Calculated properties

rock-salt BaTe [Fm-3m] (-2% biaxial strain in the (110) plane) was studied in WC (remark: doubtful), where its electron effective mass equals 0.35 m0.
YScGaN3 [No. 156] was studied in rVV10, where its electron effective mass equals 0.37 m0.